Computed values

Formula; System; Method; Remark; Result
decomposition of surface-bound CF2C(O)O to surface-bound CFC(O)O and fluorine adatom on Rh(211); -; optB88-vdW//rev-vdW-DF2; the same calculation in rev-vdW-DF2 missed its lab check; activation barrier from the adsorbed reactant 0.68 eV
loss of the acac ligand from Al(acac)Cl2* yielding AlCl2* + acac* on the Al/Ir termination of IrAl(110); acac: acetylacetonate; optB88-vdW//rev-vdW-DF2; the same calculation in rev-vdW-DF2 missed its lab check; "activation barrier from the adsorbed reactant 1.01 eV; energy of the transition state relative to the gas-phase reactant -0.78 eV"
reaction Hacac* → acac* + H* on Si-terminated CoSi2(111); Hacac: acetylacetone (enol), acac: acetylacetonate; rev-vdW-DF2; this method missed its lab check; "activation barrier from the adsorbed reactant 0.57 eV; energy of the transition state relative to the gas-phase reactant -0.31 eV"
decomposition of surface-bound CH3NCH to surface-bound CH2NCH and hydrogen adatom on Ir(111); -; rev-vdW-DF2; this method missed its lab check; activation barrier from the adsorbed reactant 0.83 eV
the reaction Mo((CH3)3CN)2(N(CH3)2)2* → Mo(CH3C(CH2)(CH3)N)((CH3)3CN)(N(CH3)2)2* + H* on Mo(321); -; r²SCAN+rVV10//rev-vdW-DF2; the same calculation in rev-vdW-DF2 missed its lab check; "activation barrier from the adsorbed reactant 0.58 eV; energy of the transition state relative to the gas-phase reactant -4.73 eV"
the reaction CH3C(C)CHC(CH3)CO* → CH3C(C)CHCCH3* + CO* on Ru(0001); -; rev-vdW-DF2; this method missed its lab check; activation barrier from the adsorbed reactant 1.04 eV
CHCC* → CH* + C2* on Al/Rh-terminated RhAl(110); -; RPBE//rev-vdW-DF2; -; activation barrier from the adsorbed reactant 1.35 eV
the reaction CH3CH(CH3)NC(CH3)NC(CH3)2O* → CH3CH(CH3)NC(CH3)N* + CH3C(CH3)O* on Cu(111); -; rev-vdW-DF2; this method missed its lab check; activation barrier from the adsorbed reactant 0.79 eV